DFT results

crystal, symmetry, case, method, result
Pr2AuP3, Pnma, "(101) slab, half a plane of P termination above P", r²SCAN, outer atoms move out from slab middle (P) -0.28 Å
Co2(TeO3)F2, Pnma, "(001) slab, Te termination above 2 O (out of O2F2), 2 F (out of O2F2), O and 2 Co", r2SCAN+U, outer atoms move out from slab middle (Te) -0.23 Å
Hf3ZrBN3, Pm-3m, "(110) slab, half a plane of Hf2N2 termination above HfZrBN", r²SCAN, outer atoms move out from slab middle (Hf) -0.20 Å; outer atoms move out from slab middle (N) -0.17 Å
Ba4Ir2O9, P-3m1, "(01-12) slab, half a plane of O termination above Ir, 2 O and BaO", r²SCAN, outer atoms move out from slab middle (O) -0.42 Å
MgZnSeS, R3m, "(11-20) surface, ending in MgZnSeS over MgZnSeS", r²SCAN, outer atoms move out from slab middle (Mg) -0.37 Å; outer atoms move out from slab middle (Zn) -0.46 Å; outer atoms move out from slab middle (Se) 0.16 Å; outer atoms move out from slab middle (S) 0.08 Å
FeOCl-type titanium nitride iodide, -, "(001) slab, I termination above Ti", r2SCAN+rVV10, outer atoms move out from slab middle (I) 0.00 Å
BiTeSe, C2/m, "(001) slab, BiTe termination above Se", r2SCAN+rVV10, outer atoms move out from slab middle (Bi) -0.32 Å; outer atoms move out from slab middle (Te) -0.28 Å
Nb4VS8, P6_3/mmc, "(0001) slab, half a plane of V termination above 4 S", r²SCAN, outer atoms move out from slab middle (V) -0.17 Å